DFT results

compound	space group	case	theory	calculated energy gap [eV]	observed
t-zirconium dioxide(100) surface	-	slab thickness = 9.0 Å	RPBE	3.03	bulk ZrO2 (tetragonal, P42/nmc): band gap 5.8 eV
zinc blende Si0.5Ge0.5(110) surface	-	H-terminated 5.9 Å slab	PBE0@PBE	2.82	Si0.5Ge0.5 (alloy, amorphous): optical gap 1.43 eV (film, hydrogenated a-Si,Ge:H, about 50 at.% Ge, magnetron sputtered, Tauc plot)
LiGaS2	P-3m1	-	HSE06@PBE	2.31	LiGaS2 (Pna21): band gap 4.15 eV
ordered Ba0.5Ca0.5NbO3	P4/mmm	-	DFT (r2SCAN)	0.00	-
cesium cadmium triiodide	Pm-3m	-	hybrid DFT (HSE06)	0.57	-
SrBi2O6	P-31m	-	HSEsol	2.65	optical gap 2.0 eV (diffuse reflectance)
ordered Mg0.8Zn0.2O	-	(100) slab, thickness ≈ 9 Å, indexed as {211} in the underlying cubic cell, Sn substituted for the outermost Mg	HSE06@PBE	2.29	-
ordered PdGe0.5Si0.5(010) surface	Pmc2_1	slab thickness = 18.8 Å	DFT (r2SCAN)	0.00	-
KNaSb2O6	R3	-	HSE06@PBE	4.54	-
dihafnium silicide	-	(101) slab, ~10 Å thick	DFT (r2SCAN)	0.00	-
greenockite (cadmium sulphide)	-	-	DFT (PBEsol)	0.98	band gap 2.42 eV (hexagonal)
antimony sulfide	R-3m	-	DFT (PBE)	0.20	Sb2S3 (Pnma): band gap 1.62 eV